Simulation summary

| formula | case | theory | remark | energy of reactive adsorption from the gas phase, negative for exothermic adsorption [eV] |
|---|---|---|---|---|
| BF$_{3}$ on an amorphous SiO$_{2}$ film surface with [OH] = 4.1 nm⁻² | coverage 0.69 per nm², reacted: split into BF2 (on O) and F (on Si), 1 B-F bond opened | r2SCAN+rVV10 | this method missed its lab check; one small patch, and a learned potential made the glass; the surface is metastable, as it has a lower form; other products may be lower | -1.48 |